First-principles data

Task: estimate the MACE-MPA-0 (machine-learned potential) result for tetragonal PtNiCu3Al5 (P4mm).
Answer: K0 144 GPa

Task: estimate the r2SCAN meta-GGA result for rhombohedral MnAl2HfO6 (R3) (remark: not the ground state).
Answer: K0 191 GPa

Task: estimate the r2SCAN meta-GGA result for orthorhombic CsCaClBr2 (Cmcm).
Answer: K0 21 GPa

Task: estimate the SevenNet-l3i5 (machine-learned potential) result for tetragonal Co2PtFe4 (I4mm).
Answer: K0 269 GPa